First-principles data

[HISS] N dangling bond backed by two Si, with the N replaced by O, near the interface of Si3N4 on polar Al0.25Ga0.75N, depth 1.8 Å in a-Si3N4 from interface 2 with the N face (000-1) of Al0.25Ga0.75N (remark: one site in one model; one charge is only metastable; a nearby site is lower; a lower state of another sort isn't counted; the same calculation in HSE06 missed its lab check): Et − Ev (0/-1), Al0.25Ga0.75N = 5.59 eV